When antipolar Pbca-Hf₀.₅Zr₀.₅O₂ with 6.25% of the host cations replaced by barium and 12.5% by niobium (no applied stress, one SQS realization with cell contents Hf₁₃Zr₁₃Nb₄Ba₂O₆₄) is calculated with r2SCAN+rVV10, the average AIM (Bader) charge of Nb is 2.86 e, the average AIM (Bader) charge of Hf is 2.73 e, the average AIM (Bader) charge of Zr is 2.68 e, the average AIM (Bader) charge of Ba is 1.54 e and the average AIM (Bader) charge of O is -1.32 e.
When the reaction CH3O* → HCHO* + H* on Al/Cu-terminated θ-CuAl2(101) is calculated with RPBE//rev-vdW-DF2 (remark: not checked against measurements), the ΔE of reaction with adsorbates at infinite separation is 0.81 eV.
When the N-Sc pair (Nᵢ–Sc_Ga) in wurtzite GaN (q = -1) is calculated with r2SCAN, the N Bader charge (one atom, 4.1 Å from the defect center) is -1.61 e and the Ga Bader charge (one atom, 4.1 Å from the defect center) is 1.60 e.
When gaseous Ti(CH2)(CH3)Cp2 is calculated with ωB97X-D3(BJ), the net dipole moment is 1.47 D.